{"compound": "Hf4CuZn3(110)", "space_group": "P4/mmm, no. 123", "system": "9.1 Å film", "method": "BEEF-vdW", "remark": "doubtful: it includes the strain energy of another functional's geometry", "surface energy σ [J m-2]": 1.81}
{"compound": "CsRbNbCl4Br2", "space_group": "I-4m2, no. 119", "method": "PET-OMat-S (machine-learned potential)", "formation enthalpy [eV atom⁻¹]": -1.71}
{"compound": "InTaO4", "space_group": "Cmmm", "system": "(100) surface, 10.1 Å film", "method": "DFT (PBEsol)", "CBM depth below vacuum [eV]": 6.44}
{"compound": "Ta4Mo3", "space_group": "C2/m, no. 12", "method": "DFT (r2SCAN)", "density of electronic states g(E) within roughly 0.2 eV on either side of the Fermi level [states/eV per atom]": 0.697}
{"compound": "Y3PtAg2", "space_group": "P4/mmm, no. 123", "method": "DFT (r2SCAN)", "unit-cell parameter a [angstrom]": 3.567, "unit cell dimension c [angstrom]": 10.79, "calculated density [g/cm3]": 8.193, "mean nearest-neighbour (NN) spacing [angstrom]": 3.069, "mean Pt–neighbor distance (8 nearest neighbors) [angstrom]": 3.024}
{"compound": "Ba2CuGe3", "space_group": "Fmmm, no. 69", "system": "neutral Cu-on-Ge antisite defect (site 1 of 2), 24-atom cell, from the pure elements", "method": "r²SCAN+SOC", "defect formation enthalpy ΔHf [eV]": 1.58}
{"compound": "MgMoF6", "space_group": "R-3, no. 148", "method": "DFT (r2SCAN)", "remark": "doubtful: it relaxed to a cell whose proportions differ from the given one's by over 8%", "density of electronic states g(E) within roughly 0.4 eV on either side of the Fermi level [states/eV per atom]": 0.229, "electron spin polarization in an energy window around EF [%]": 100, "largest single-site spin moment (m_max) [Bohr magnetons]": 1.286}
{"compound": "InGaAsSb(010)", "space_group": "Cm, no. 8", "system": "8.6 Å film", "method": "DFT (PBEsol)", "ionization energy [eV]": 4.78}
{"compound": "calcium ruthenium trioxide", "system": "(001)-oriented slab, about 8 Å thick, with S for the outermost O", "method": "DFT (PBEsol)", "density of electronic states g(E) within roughly 0.2 eV on either side of the Fermi level [states/eV per atom]": 0.703, "electron spin polarization in an energy window around EF [%]": -1.21, "largest single-site spin moment (m_max) [Bohr magnetons]": 0.276}
{"compound": "Sc4Hf4BiAs3", "space_group": "I4mm, no. 107", "method": "DFT (PBEsol)", "formation enthalpy [eV atom⁻¹]": -0.77}
{"compound": "Ru4Ni3", "system": "(100)-oriented slab, about 8 Å thick ({221} on the underlying cubic axes), with Fe for the outermost Ru", "method": "DFT-LDA", "work function Φ [eV]": 4.42}
{"compound": "SrAl2H2", "system": "(11-20)-oriented slab, about 14 Å thick, with Cl for the outermost H", "method": "DFT-LDA", "calculated energy band gap [eV]": 0.00}
{"compound": "ordered Cd0.5Zn0.5O(010)", "space_group": "Pna2_1, no. 33", "system": "6.9 Å film", "method": "HLE16", "ionization energy [eV]": 7.18}
{"compound": "BaAgInP2(100)", "space_group": "C2/m, no. 12", "system": "12.9 Å film", "method": "HSE12", "ionization energy [eV]": 3.96}
{"compound": "orthorhombic-I zirconium oxide(010)", "system": "15.1 Å film", "lab value": "bulk ZrO2 (phase not stated): band gap = 5.8 eV (indirect)", "method": "hybrid DFT (HSE06)", "calculated energy band gap [eV]": 5.10}
{"compound": "Ba2Pd6SiP", "space_group": "R-3m, no. 166", "system": "neutral P self-interstitial, 30-atom cell", "method": "HSE12s", "density of electronic states g(E) within roughly 0.4 eV on either side of the Fermi level [states/eV per atom]": 0.274}
{"compound": "RbHgSbSe3(001)", "space_group": "P2_1/c, no. 14", "system": "4.2 Å film", "method": "HISS", "CBM depth below vacuum [eV]": 3.31}
{"compound": "LaRuIrAsP", "space_group": "C2221", "method": "rVV10+SOC", "formation enthalpy [eV atom⁻¹]": -0.78}
{"compound": "La2SiO5", "space_group": "P21/c", "system": "Bi substituting for Si, 1 in 4", "method": "DFT (r2SCAN)", "net spin magnetization integrated over the cell [Bohr magnetons]": 1, "largest single-site spin moment (m_max) [Bohr magnetons]": 0.402}
{"compound": "Ti6CoGa2", "space_group": "P-62m, no. 189", "method": "hybrid DFT (HSE06)", "bulk elastic modulus [GPa]": 138}
{"compound": "Nb3Si2", "space_group": "P4/mbm, no. 127", "system": "Ga on the Nb site (4-fold site), 1 in 18", "method": "rev-vdW-DF2", "remark": "doubtful: it includes the strain energy of another functional's geometry", "energy of substitution [eV]": 1.06}
{"compound": "orthorhombic lanthanum scandate", "space_group": "Pnma, no. 62", "system": "Se on the O site (4-fold site), 1 in 24", "method": "hybrid DFT (HSE06)", "unit-cell parameter a [angstrom]": 5.755, "unit-cell edge length b [angstrom]": 8.394, "unit cell dimension c [angstrom]": 5.716, "average distance from the dopant site to its 4 nearest neighbors [angstrom]": 2.672, "volume change per atom [%]": 4.215}
{"compound": "ScIrGa2", "system": "(110)-oriented slab, about 8 Å thick (on the ordered crystal's own axes), with Mg for the outermost Sc", "method": "DFT (PBEsol)", "work function Φ [eV]": 3.88}
{"compound": "Hf3NbAl8", "space_group": "R3m", "system": "neutral Nb-on-Al antisite (site 2 of 4), 48-atom cell", "method": "hybrid DFT (HSE06)", "density of electronic states g(E) within roughly 0.4 eV on either side of the Fermi level [states/eV per atom]": 0.309}